gas-phase protolysis W((CH3)3CN)2(N(CH3)2)2 + HI → W((CH3)3CN)2(N(CH3)2)I + HN(CH3)2 by ωB97X-D3(BJ) → W-N distance (reacting bond in the first reactant) 1.97 Å, W-N Mayer bond order (reacting bond in the first reactant) 1.06, Hirshfeld charge on the W in the first reactant 0.65 e, H-I distance (reacting bond in the second reactant) 1.61 Å, H-I Mayer bond order (reacting bond in the second reactant) 0.99